{"formula": "In2GaNpCl6", "sg": "R3", "xc": "r²SCAN+U", "neptunium 6d occupation number per atom": 1.6, "neptunium 5f occupation number per atom": 4.2, "centre of gravity of the occupied Np 5f states with respect to the top of the valence band [eV]": -0.31, "chlorine 3p occupation number per atom": 5.4, "centre of gravity of the occupied Cl 3p states with respect to the top of the valence band [eV]": -3.23}